DFT results

orthorhombic Pca21 ZrO2 in which Ge occupies 12.5% of the cation sites as a cluster of neighbouring dopants, mechanically free, Zr28Ge4O64 cell, monodomain, long axis as 1, polarization as 3, sign of P taken from the fluorite reference | r2SCAN+rVV10 (remark: not checked against measurements; uncertain, as one strain is very soft) | piezoelectric charge coefficient (d33): -3.5 pm/V | piezoelectric charge coefficient (d31): -3.8 pm/V | piezoelectric charge coefficient (d32): -2.3 pm/V | piezoelectric charge coefficient (d15): -7.3 pm/V | piezoelectric charge coefficient (d24): 8.5 pm/V
β-PbF2(111), reaction Pb* + 2 F* + Hacac(g) → Pb vacancy + PbF(acac)(g) + HF(g) at a top Pb atom (originally bonded to 7 F), 1.35 nm² cell | r2SCAN+rVV10 (remark: this method missed its lab check on which materials etch; the vacancy's form may be peculiar to r2SCAN+rVV10) | net reaction energy per atom removed: 2.45 eV
SiCl3CH2CHCH2(ads) → CH2CHCH2(ads) + SiCl3(ads) on mixed-terminated (Co/Si) CoSi2(110) | harmonic transition-state theory on r2SCAN+rVV10//rev-vdW-DF2 (remark: the same calculation in rev-vdW-DF2 missed its lab check on barriers; only an estimate, as no saddle converged) | log10 of the forward rate constant in s⁻¹ at 200 °C: 0.5 | log10 of the forward rate constant in s⁻¹ at 300 °C: 2.6 | log10 of the forward rate constant in s⁻¹ at 400 °C: 4.1 | log10(k_rev/s⁻¹) at 300 °C, per site at unit coverages: -2.3 | log10 of the reaction probability per incident gas molecule at 300 °C: -3.0
amorphous In-Ga-Zn-O (In:Ga:Zn = 1:1:4), O atom (neighbours Zn at 1.95 Å (which has 3 O), Zn at 1.98 Å (4 O), Zn at 1.99 Å (4 O), In at 2.24 Å (6 O); 3.02 Å from the defect) at an O vacancy (charge +1; the missing O was bonded to 1 In and 2 Zn; nearest metals Zn at 1.6 Å, Zn at 1.7 Å, Zn at 2.7 Å, In at 3.0 Å and In at 3.1 Å) | LAK on r2SCAN geometries (remark: a learned potential made the glass; it may ionize in a larger cell; this form is never the stable one in HSE06) | site-projected s spin magnetisation (PAW sphere): 0.008 electrons | p-orbital spin population in the atom's PAW sphere: 0.062 electrons
rearranged form of amorphous Si3N4 with F and NH, after replacing 1.7 N per nm² by 3 F each, reaction N(surface) + 3 HF(g) → 3 F(surface) + NH3(g), 1.16 nm² cell | HSE06//r2SCAN+rVV10 (remark: not checked against measurements; a rebuilt layer, which a real surface needn't reach; its edge-sharing tetrahedra may be unusually reactive; one patch of a glass that a learned potential made) | mean reaction energy between zero coverage and this coverage: -3.96 eV | incremental reaction energy, averaged from 0.9 per nm² up to this coverage: -3.68 eV
isolated neutral Ca–Ca atom pair, state: lowest found, energy reference: free atoms | scalar-relativistic Hartree-Fock (remark: not checked against measurements) | energy relative to the separated atoms at R = 1.8 Å: 9.908 eV | energy relative to the separated atoms at R = 2 Å: 6.364 eV | energy relative to the separated atoms at R = 2.2 Å: 4.373 eV | energy relative to the separated atoms at R = 2.4 Å: 3.102 eV | energy relative to the separated atoms at R = 2.6 Å: 2.109 eV | energy relative to the separated atoms at R = 2.8 Å: 1.398 eV
bare Pnma-NiSi(010) (shortest cell edge along b), surface Si atom (bonded to 4 Ni and Si, and to Mo of the adsorbate; level with the adsorbate-free surface's top heavy atom) beside intact adsorbed MoCl5, surface concentration Γ = 0.89 nm⁻² | r2SCAN on r2SCAN+rVV10 geometries (remark: the thin slab distorts; the surface is metastable, as it has a lower form; partly dissociated, with a bond stretched by over 18%; at best metastable, as a reacted form is lower) | Si Bader charge (ground state): 0.38 e | final-state Bader charge of Si, including the core-hole charge: -0.44 e
ClF3 adsorbed on the clean m-HfO2(-111) surface, coverage 0.76 × 10¹⁴ cm⁻², molecular state | r2SCAN+rVV10 (remark: at best metastable, as a reacted form is lower in r2SCAN+rVV10) | shortest F-Hf bond length between adsorbate and surface: 2.20 Å | shortest Cl-O bond length between adsorbate and surface: 1.91 Å | largest Cl-F bond length change, adsorbed minus free molecule: 0.216 Å
process e⁻ + HfCl3(O2CH) → HfCl3⁻ + O2CH (DEA, gas phase) | PBE0-D3(BJ)//ωB97X-D3(BJ) (remark: not checked against measurements) | E_th (thermochemical, 0 K): 4.21 eV
rhodium metal (Rh) (space group Fm-3m, no. 225), unsupported (111) film with a thickness of 1.32 nm, made, 6-layer slab | RPBE on rescaled r2SCAN geometries (remark: this method missed its lab check on elements' work functions) | Φ: 4.96 eV
bare Mo(110), reaction Mo(NtBu)2(NMe2)2 → Mo(NtBu)2(NMe2)* + NMe2* (Mo(NtBu)2(NMe2)2 = bis(tert-butylimido)bis(dimethylamido)molybdenum) at a full inhibitor layer of ethanol (bound by EtOH → C2H5O* + ½ H2; 5.9 per nm²), less one molecule per cell,, 1.54 nm² cell, gas at 10 Pa | transition-state theory on optB88-vdW//r2SCAN+rVV10 (remark: not checked against measurements; a lower path may exist; a product has no bond to the surface, and might desorb; from a constrained structure, not a true saddle; the inhibitors move aside, over an unknown barrier; the reference layer relaxed to a lower form; with estimated vibrations) | log10 k_r (reverse reaction, k_r in s⁻¹) at 250 °C: -2.4
gas-phase dissociative electron attachment e⁻ + Cu(acac)(OH2) → Cu(OH2) + acac⁻, acac: acetylacetonato | B2GP-PLYP-D3(BJ)//ωB97X-D3(BJ) (remark: not checked against measurements) | E_th (thermochemical, 0 K): 1.24 eV
one ruthenium atom adsorbed on the (0001) surface of ruthenium already carrying 11.8 oxygen atoms per square nanometer, supercell area of 1.02 nm² | RPBE//rev-vdW-DF2 (remark: the same calculation in rev-vdW-DF2 missed its lab check on clean surfaces) | formation energy with respect to Ru(s): 1.88 eV | E_ads − E_ads(clean surface), positive if weaker: 0.64 eV
BaPdSi3 (space group I4mm, no. 107), DFT-r2SCAN optimised crystal structure | HSE06 + Boltzmann transport with a constant mean free path (remark: the same calculation in r2SCAN missed its lab check) | effective carrier density derived from the magnitude of the averaged Hall coefficient at 295 K: 16.3 ×10²² cm⁻³ | ratio of Hall mobility to mean free path (in nm) at 295 K: 0.249 cm² V⁻¹ s⁻¹
InGaZnO4 in the amorphous phase, O atom (bonded to 3 In and 1 Ga at 2.03 to 2.50 Å), non-defective cell, melt-quench realization 4 | r2SCAN with semicore states (remark: such values missed their lab check; a learned potential made the glass) | ¹⁷O quadrupole coupling constant (C_Q): 5.11 MHz
gas-phase dissociation SiF(NMe2)3⁺ → SiF(NMe2)2 + NMe2⁺ | ωB97M-V//ωB97X-D3(BJ) (remark: not checked against measurements; a ground state's spin is unsure; the ion is taken intact, though it has a lower isomer) | ΔE of dissociation at 0 K: 5.63 eV
adsorbed CH2C(OH)CHCO on Ni(111) | rev-vdW-DF2 (remark: this method missed its lab check) | ΔE_ads (negative for stable adsorption): -2.46 eV | formation energy (gas-phase references: CH4, H2O, H2): 4.57 eV
gas-phase reaction Se(iPr)Cl → SeCl + iPr | PBE0-D3(BJ) | r(Se-C), leaving ligand, reactant geometry: 1.961 Å | Σ(Wiberg-Mayer bond orders) to the leaving ligand: 0.95 | relaxed bond stiffness (inverse compliance) of the bond being cleaved: 216 N/m | QTAIM charge of the leaving ligand in the reactant: 0.02 e | D_e to unrelaxed fragments: 294 kJ/mol
amorphous gallium zinc oxide with an atomic Ga:Zn ratio of 2:1, O atom (bonded to 2 Ga and 1 Zn; 3.81 Å from the defect) at interstitial H (charge +1; as a hydroxyl; nearest metals Ga at 2.2 Å, Ga at 2.3 Å, Ga at 2.6 Å, Ga at 2.8 Å and Ga at 3.4 Å) | r2SCAN (remark: not checked against measurements; a learned potential made the glass; without the cell's charged background, about 0.2 eV higher per unit of positive charge; with the core hole its sign may differ) | initial-state O 1s core-level shift (CLS) from the mean O binding energy in the defect-free film: 0.16 eV | initial-state ΔBE(O 1s) vs. the same atom without the defect: -0.05 eV
the reaction C2* → 2 C* on Si-terminated TaSi2(10-12) | rev-vdW-DF2 (remark: this method missed its lab check; the saddle has no imaginary mode on a rigid slab) | barrier height from the adsorbed reactant to the transition state: 1.26 eV
bromine–lanthanum neutral-atom pair in isolation, unrestricted formalism, lowest electronic state obtained | scalar-relativistic Hartree-Fock (remark: unlike r2SCAN's) | 2M_S at R = 0.45 Å: 0.00 | 2M_S at R = 1 Å: 2 | 2M_S at R = 1.1 Å: 2 | 2M_S at R = 1.4 Å: 4 | 2M_S at R = 1.8 Å: 0.00 | 2M_S at R = 2 Å: 0.00
gas-phase reaction GeMe3(NH2) → GeMe2(NH2) + Me | r2SCAN-D4//PBE0-D3(BJ) | bond dissociation enthalpy at 298 K: 297.1 kJ/mol
P21/c monoclinic phase of Hf0.5Zr0.5O2 with Ga dopants at 6.25% of cation sites and charge-neutralizing O vacancies at 1.56% of sites, epitaxially strained to the (001) plane of the polar phase at +1% biaxial strain, in its own lowest-energy orientation, single Hf15Zr15Ga2O63 SQS | r2SCAN+rVV10 | mass per unit volume: 7.870 g/cm3 | effective frequency of the polar phonons: 347 1/cm
cobalt aluminide (CoAl) (space group Pm-3m, no. 221), unsupported (111) film with a thickness of 1.22 nm, made, 15-atomic-layer slab, Al termination on both surfaces, 300 K, current ∥ [10-1] | r2SCAN on rescaled PBEsol geometries (remark: not checked against measurements) | ballistic conductance per width G/W at -0.2 eV relative to the Fermi level: 10.3 G₀/nm | ballistic conductance per width G/W at -0.1 eV relative to the Fermi level: 11.1 G₀/nm | ballistic conductance per width G/W at +0.1 eV relative to the Fermi level: 7.40 G₀/nm | ballistic conductance per width G/W at +0.2 eV relative to the Fermi level: 6.93 G₀/nm
gaseous Se(CF3)Cl⁺, doublet, cation of: chloro(trifluoromethyl)selenium | ωB97X-D3(BJ) | Se–C distance: 2.059 Å | Se–Cl distance: 2.051 Å | carbon–selenium–chlorine angle: 98 deg
regular silicon-silicon bond near the interface of SiO2 on Si(001), 0.2 Å deep in a-SiO2, measured from interface 2 | HSE06 (remark: one site in one model; shallow levels aren't counted) | q for all E_F within the Si band gap: 0.00 e
dissociation of adsorbed SiClF3 into adsorbed SiClF2 and F on the Co/Si-terminated CoSi(100) surface | harmonic transition-state theory on RPBE//rev-vdW-DF2 (remark: only an estimate, as no saddle converged) | log10(k_rev/s⁻¹) at 300 °C, per site at unit coverages: 0.2 | log10 of the reaction probability per incident gas molecule at 300 °C: -13.6
amorphous WO3 with 4.1 OH per nm² (a model of tungsten's native oxide), reaction butanal → C4H7O* + H* (as an enolate), 1.46 nm² cell | HSE06-D3(BJ)//r2SCAN+rVV10 (remark: r2SCAN+rVV10 missed its lab check on barriers; a lower path may exist; one patch of a glass that a learned potential made) | E_TS − E_IS, with the adsorbed state as initial state (IS): 1.33 eV | transition-state energy referenced to the reactants at infinite separation: 0.34 eV
Y-doped polar orthorhombic ZrO2 (Pca2₁) with Y on 6.25% of cation sites and charge-compensating vacancies on 1.56% of O sites, single-domain (111) epitaxial film at -2% in-plane biaxial strain, single Zr30Y2O63 SQS, 1 ∥ long axis, 3 ∥ polarization defined relative to the fluorite phase | LDA (remark: not checked against measurements) | elastic stiffness C44: 81 GPa | elastic stiffness C55: 84 GPa | elastic stiffness C66: 120 GPa
corundum (aluminum oxide), Ge–H defect pair (Ge_Al–H_i), charge +1, spin 1/2, about C1 symmetry, nucleus: O with 3 Al at 1.85 to 1.96 Å and 1 Ge at 2.14 Å, 2.14 Å from the atom with the most spin | HSE06 (remark: this charge is never the stable one) | oxygen-17 hyperfine interaction tensor eigenvalue closest to zero: -55.2 MHz | ¹⁷O A-tensor eigenvalue of intermediate magnitude: -55.3 MHz | ¹⁷O HFC principal value A_ii (greatest in magnitude): -97.2 MHz | core spin-polarisation contribution to A_iso(¹⁷O): 10.5 MHz
wurtzite AlN containing 8.33 at.% gadolinium relative to total cations, cell and ions relaxed to zero stress, single Al44Gd4N48 SQS cell | r2SCAN+rVV10 (remark: not checked against measurements) | a lattice parameter: 3.169 Å | unit-cell dimension along the c axis: 5.035 Å
gaseous Co(CO)(NO)(OH2)⁺, doublet, cation of: aqua(carbonyl)(nitrosyl)cobalt | ωB97X-D3(BJ) | zero-point energy E_ZP: 1.075 eV | harmonic frequency of the softest vibrational mode: 49 1/cm | highest harmonic frequency: 3900 1/cm